First-principles data

At the PET-MAD-S 1.6 (machine-learned potential) level, Ca2SbH in P4/nmm shows an elastic stiffness coefficient c44 of 23.71 GPa, a Hill-averaged Poisson ratio of 0.201, a longitudinal acoustic velocity (polycrystalline average) of 4.770 km s⁻¹, a transverse acoustic velocity v_T in polycrystalline form of 2.917 km s⁻¹ and an elastic-constant Debye temperature T_D of 338.1 K. At the PET-MAD-S 1.6 (machine-learned potential) level, ordered Zr0.25Ti0.75Zn in P4mm shows a frequency of the lowest Γ-point optical mode (negative values denote imaginary frequencies) of 79.58 cm-1. According to optB88-vdW, Sc2PdAl6 in P-3m1 has a volume of 18 A^3/atom. At the HSE06 hybrid DFT level, CaAgGaAl2 in I4mm shows a computed energy band gap of 0.0 eV. According to SG4, TiPtAl5 in P4/mmm has a ΔH_f of -0.5 eV per atom. At the r2SCAN meta-GGA level, Cs2KZrOH5 in I4mm (under uniaxial strain of +0.5% in the [100] direction) (remark: without LO-TO splitting) shows a maximum zone-center phonon frequency (no LO-TO splitting) of 1456 cm-1. According to GGA-PBEsol, Nb2MoAl in Ama2 has a density of states within about 0.2 eV of the Fermi energy of 1.225 states/eV per atom. According to r2SCAN meta-GGA, ordered In0.25Ga0.75As0.5Sb0.25P0.25 in Pm has a volume of 25 A^3/atom. At the OFR2 level, TiMoZn4 in P4/mmm shows a volume of 14 A^3/atom. According to GGA-PBEsol, LuIr4Au in F-43m (on the lattice of LuNi4Au) (remark: without LO-TO splitting) has a maximum zone-center phonon frequency (no LO-TO splitting) of 424 cm-1. According to GGA-PBEsol, YSc2InN4 in Pmmm (remark: doubtful) has a hole conductivity effective mass (directional harmonic mean) of 0.568 m0. According to GGA-PBEsol, Ir2NiAu2 in R-3m has an elastic stiffness coefficient c33 of 367.5 GPa, an elastic stiffness coefficient c44 of 78.08 GPa, a maximum local spin moment of 0.084 μB, a Hill-averaged Poisson ratio of 0.330, a longitudinal acoustic velocity (polycrystalline average) of 4.427 km s⁻¹ and a transverse acoustic velocity v_T in polycrystalline form of 2.228 km s⁻¹. According to r2SCAN meta-GGA, ordered Mg0.8Zn0.2Se in R-3m has a frequency of the lowest Γ-point optical mode (negative values denote imaginary frequencies) of 45.84 cm-1, an average high-frequency dielectric constant of 6.485 and an isotropically averaged refractive index n(λ → ∞) of 2.546. At the GGA-PBEsol level, lead sulfide (PbS) in P2_1/m (remark: doubtful) shows a static k value of 36. When PbS (rock salt, Fm-3m) is measured, the static permittivity is 169. According to r2SCAN meta-GGA, La2ScInN in P4/mmm has a density of states within about 0.4 eV of the Fermi energy of 0.738 states/eV per atom and a highest Gamma-point phonon wavenumber of the calculated cell of 379.6 cm-1. According to r²SCAN0, Ag4Zn2Si2Se3S5 in P1 (+1.5% uniaxial strain along [100]) has a computed energy band gap of 3.5 eV. At the HSE06 hybrid DFT level, ordered Cs0.5Rb0.5Li2P in Pmm2 shows a highest Gamma-point phonon wavenumber of the calculated cell of 471.2 cm-1. At the PBEsol+D3(BJ) level, CsRbAu2Te2Se4 in C2 shows a mixing energy relative to CsAuTeSe2 and RbAuTeSe2 in the C2/c structure of 3.486 meV atom⁻¹. According to HSE06 hybrid DFT, CaPtLi2 in P4/mmm (on the lattice of CaPtAu2) has a computed energy band gap of 0.0 eV. According to PET-OMAD-S (machine-learned potential), VPd7 in I4/mmm (under uniaxial strain of -1% in the [110] direction) has a volume of 14 A^3/atom. According to HSE06 hybrid DFT, Zn7S4Te3 in R3m has a computed smallest direct gap of 1.144 eV and a hole conductivity effective mass (directional harmonic mean) of 0.323 m0. According to HISS+SOC, CsMgAgS2 in Cmme (biaxially strained by -1.5% in the (010) plane) has a computed smallest direct gap of 3.635 eV, an energy relative to the unstrained structure of 2.009 meV atom⁻¹ and an average in-plane stress (tensile positive) of -0.788 GPa. At the GGA-PBEsol level, Ga2AlB2P5 in Cm (on the lattice of Ga2AlB2As5) shows a computed smallest direct gap of 0.798 eV. At the HSE06 hybrid DFT level, ZnZr2N in R3m (on the lattice of MgZr2N) shows a density of states within about 0.2 eV of the Fermi energy of 0.468 states/eV per atom and a mean Fermi velocity ⟨v_F⟩ of 4.180 10⁵ m/s.